Simulation summary

Q: What does optB88-vdW give for a neutral silver vacancy in KAgSe [No. 129] (24-atom supercell, elemental reference states) (remark: doubtful: it includes the strain energy of another functional's geometry)?
A: The E_f is 0.57 eV.

Task: estimate the DFT-PBEsol result for Hf3ZrBi2As2 [P3m1].
Answer: mean atomic volume 22.0 Å3/atom

Task: estimate the DFT (r2SCAN) result for Mg2CdS2Te [No. 8].
Answer: lattice constant a 6.768 Å, cell length b 3.907 Å, unit-cell edge length c 9.622 Å, mass per unit volume 4.605 g/cc, mean nearest-neighbour distance 2.713 Å and mean bond length at the Cd site for 6-fold coordination 2.858 Å

Q: What does DFT (r2SCAN) give for I substituting for S (next to 1 Hg and 3 Mg) in MgHgZn2S4 [R3m] (1 in 16)?
A: The calculated widest band gap in the vicinity of the Fermi level is 1.006 eV and the calculated highest occupied to lowest unoccupied eigenvalue gap is 0.000 eV.

Task: estimate the DFT (r2SCAN) result for the (110) surface of Ti4Nb4Rh [I4/mmm] (13.6 Å film).
Answer: specific surface energy 2.18 J m⁻²

Task: estimate the GLLB-SC result for MgAs2 [No. 33].
Answer: directionally averaged hole effective mass (harmonic mean) 0.974 m_e

Task: estimate the optPBE-vdW result for the (10-10) facet of Mg3Y3RhPd2 [No. 189] (12.6-Å-thick slab) (remark: doubtful: it includes the strain energy of another functional's geometry).
Answer: specific surface energy 1.18 J m⁻²

Task: estimate the r2SCAN0 result for V5O12 [P1].
Answer: calculated widest band gap in the vicinity of the Fermi level 3.705 eV, calculated highest occupied to lowest unoccupied eigenvalue gap 3.705 eV and maximum site-projected spin moment 0.793 Bohr magnetons

Task: estimate the r2SCAN+D3(BJ) result for a 2D form of Ta2MoS5Se [No. 8] (1L) (remark: doubtful).
Answer: workfunction 5.96 eV

Q: What does HSE06+D3(BJ) give for a 2D form of Nb5Se2 [No. 139] (1L)?
A: The workfunction is 4.05 eV.

Task: estimate the v2-sregTM result for a 2D form of BSe (boron monoselenide) [No. 42] (4-layer) (remark: doubtful).
Answer: electron effective mass m* 0.32 m_e

Task: estimate the r2SCAN+rVV10 result for a 2D form of NbWTe4 [No. 8] (1L).
Answer: workfunction 5.12 eV

Task: estimate the HSEsol result for a neutral interstitial carbon atom in ZrCoZnIn [No. 216] (32-site supercell).
Answer: electronic density of states near the Fermi level (within about 0.4 eV) 0.340 states/eV per atom, spin polarisation in the vicinity of the Fermi level -19.79 %, total magnetization of the cell 9.821 Bohr magnetons and maximum site-projected spin moment 1.849 Bohr magnetons

Task: estimate the DFT (r2SCAN) result for Hf2V3W4 [No. 71].
Answer: mean atomic volume 16.2 Å3/atom

Task: estimate the r2SCAN+D3(BJ) result for a neutral bismuth vacancy (site 2 of 4) in Bi4Sb2Se3Te6 [No. 156] (45-atom supercell, elemental reference states).
Answer: E_f 3.12 eV

Q: What does r2SCAN+SOC give for the (0001) facet of Sc2Pd2Sn [No. 166] (4.9-Å-thick slab)?
A: The electronic density of states near the Fermi level (within about 0.2 eV) is 0.793 states/eV per atom.

Task: estimate the DFT (r2SCAN) result for P substituting for Ge in PdGeS [Pca21] (1 in 8).
Answer: ΔE_sub 0.26 eV

Q: What does AM05 give for the (1 0 0) facet of Pt2Pd2Ni5 [No. 12] (10.4-Å-thick slab)?
A: The electronic density of states near the Fermi level (within about 0.2 eV) is 1.754 states/eV per atom, the spin polarisation in the vicinity of the Fermi level is -70.04 % and the maximum site-projected spin moment is 0.862 Bohr magnetons.

Task: estimate the DFT (LDA) result for H substituting for O in reidite (ZrSiO4) [I41/a] (1 in 16).
Answer: total magnetization of the cell 0.998 Bohr magnetons and maximum site-projected spin moment 0.326 Bohr magnetons

Task: estimate the DFT (r2SCAN) result for Zr2Ru3NiGe3 [No. 38].
Answer: θD^el 355.7 K

Task: estimate the DD-r2SCANH result for ZrGeO4 (zirconium germanate) [No. 15].
Answer: calculated widest band gap in the vicinity of the Fermi level 6.481 eV and calculated highest occupied to lowest unoccupied eigenvalue gap 6.481 eV

Q: What does MS0 give for a neutral silver antisite on the nickel site in ZrNi4Ag [No. 216] (24-site supercell)?
A: The electronic density of states near the Fermi level (within about 0.4 eV) is 0.598 states/eV per atom.

Q: What does DFT (r2SCAN) give for the (0 1 0) facet of MnFe2Co2 [No. 69] (7.9-Å-thick slab)?
A: The electronic density of states near the Fermi level (within about 0.2 eV) is 0.640 states/eV per atom, the spin polarisation in the vicinity of the Fermi level is -58.76 % and the maximum site-projected spin moment is 3.994 Bohr magnetons.

Task: estimate the DFT-PBEsol result for iridium incorporated on the ruthenium sublattice in Ru2FeAl [No. 166] (1 in every 16 substituted).
Answer: lattice constant a 4.175 Å, unit-cell edge length c 10.23 Å, ⟨d⟩ from the doped site to its 8 NNs 2.571 Å and volumetric strain based on volume per atom 0.222 %

Task: estimate the hybrid DFT (HSE06) result for a neutral cobalt vacancy (site 2 of 2) in VCo4Al5 [No. 123] (40-atom supercell, elemental reference states) (remark: doubtful: it includes the strain energy of another functional's geometry).
Answer: E_f 1.19 eV

Q: What does hybrid DFT (HSE06) give for a neutral Al-on-Mg antisite in MgZr2Al [P4/mmm] (36-atom cell, from the pure elements) (remark: doubtful: it includes the strain energy of another functional's geometry)?
A: The E_f is -0.76 eV.

Task: estimate the hybrid DFT (HSE06) result for a neutral oxygen vacancy (5-fold site) in Ca6RuO8 [No. 139] (30-site supercell).
Answer: total magnetization of the cell 4 Bohr magnetons and maximum site-projected spin moment 1.520 Bohr magnetons

Task: estimate the r2SCAN+rVV10 result for V2CrRh5 [No. 38] (remark: not the ground state).
Answer: enthalpy of formation -0.34 eV atom⁻¹

Task: estimate the hybrid DFT (HSE06) result for a neutral Ga-on-Sb antisite in In3Ga2P4Sb [P1] (40-atom cell) (remark: doubtful).
Answer: calculated highest occupied to lowest unoccupied eigenvalue gap 0.362 eV

Task: estimate the hybrid DFT (HSE06) result for ZrTa2Si2 [No. 127].
Answer: calculated band gap 0.00 eV

Task: estimate the DFT-PBEsol result for CdIn5Al2Sb8 [I-4] (far pair) (remark: doubtful).
Answer: pair interaction energy E_int (negative values indicate attraction) 0.123 eV

Q: What does optB86b-vdW give for a 2D form of WMoSSe3 [No. 10] (2-layer)?
A: The calculated lowest direct band-gap energy E_dir is 1.414 eV.